Calculated properties

We ran rev-vdW-DF2 on an ordered monolayer of the carboxylic acid C12H24O2 (R-COOH → RCOO* + ½ H2, R = undecyl) on clean Al(111) single-crystal surface (molecular coverage 4.84 nm⁻², 1 per periodic cell) (remark: this kind of calculation missed its lab check) and found that its monolayer thickness (from the uncoated surface's top atom to the molecules', not counting H) is 14.6 Å. When an ordered monolayer of the silanetriol C10H7F17O3Si (O-H* + R-Si(OH)3 → O-Si(OH)2R* + H2O, R = 1H,1H,2H,2H-perfluorodecyl) on Si(111), with one OH on each top Si atom (molecular coverage 2.23 nm⁻², 2 per periodic cell) is calculated with rev-vdW-DF2 (remark: this kind of calculation missed its lab check; the silanes aren't cross-linked), the monolayer thickness (from the uncoated surface's top atom to the molecules', not counting H) is 10.5 Å. We ran rev-vdW-DF2 on an ordered monolayer of the alkyne C14H26 (R-C≡CH → RCC* + ½ H2, R = dodecyl) on clean Ag(111) single-crystal surface (molecular coverage 5.56 nm⁻², 2 per periodic cell) (remark: this kind of calculation missed its lab check) and found that its monolayer thickness (from the uncoated surface's top atom to the molecules', not counting H) is 17.2 Å. We ran rev-vdW-DF2 on an ordered monolayer of the carboxylic acid C13H26O2 (R-COOH → RCOO* + H*, R = dodecyl, H* on a surface anion) on clean GaN(10-10) (molecular coverage 2.43 nm⁻², 2 per periodic cell) (remark: this kind of calculation missed its lab check) and found that its monolayer thickness (from the uncoated surface's top atom to the molecules', not counting H) is 8.6 Å. When an ordered monolayer of the phosphonic acid C6H7O3P (R-PO(OH)2 → RPO3H* + ½ H2, R = phenyl) on clean Ni(111) single-crystal surface (molecular coverage 3.21 nm⁻², 1 per periodic cell) is calculated with rev-vdW-DF2 (remark: this kind of calculation missed its lab check), the monolayer thickness (from the uncoated surface's top atom to the molecules', not counting H) is 6.3 Å. When an ordered monolayer of the amine C8H19N (R-NH2 → RNH2*, R = octyl) on bare hexagonal La2O3(0001) (4.99 molecules per nm², 2 per cell) is calculated with rev-vdW-DF2 (remark: this kind of calculation missed its lab check), the monolayer thickness (from the uncoated surface's top atom to the molecules', not counting H) is 9.8 Å. We ran rev-vdW-DF2 on an ordered monolayer of the sulfonic acid C6H6O3S (R-SO3H → RSO3* + ½ H2, R = phenyl) on clean RuAl(110) (molecular coverage 3.99 nm⁻², 2 per periodic cell) (remark: this kind of calculation missed its lab check; r2SCAN+rVV10's magnetism here may be an artefact) and found that its monolayer thickness (from the uncoated surface's top atom to the molecules', not counting H) is 7.1 Å. When an ordered monolayer of the carboxylic acid C13H26O2 (R-COOH → RCOO* + ½ H2, R = dodecyl) on clean Ir(111) single-crystal surface (molecular coverage 4.49 nm⁻², 2 per periodic cell) is calculated with rev-vdW-DF2 (remark: this kind of calculation missed its lab check), the monolayer thickness (from the uncoated surface's top atom to the molecules', not counting H) is 14.8 Å. We ran rev-vdW-DF2 on an ordered monolayer of the carboxylic acid C3H6O2 (R-COOH → RCOO* + H*, R = ethyl, H* on a surface anion) on bare rutile TiO2(110) (2.61 molecules per nm², 1 per cell) (remark: this kind of calculation missed its lab check; sensitive to the slab's thickness) and found that its monolayer thickness (from the uncoated surface's top atom to the molecules', not counting H) is 3.4 Å. When an ordered monolayer of the carboxylic acid C8H8O2 (R-COOH → RCOO* + ½ H2, R = benzyl) on clean Co(0001) single-crystal surface (molecular coverage 4.76 nm⁻², 2 per periodic cell) is calculated with rev-vdW-DF2 (remark: this kind of calculation missed its lab check), the monolayer thickness (from the uncoated surface's top atom to the molecules', not counting H) is 7.5 Å.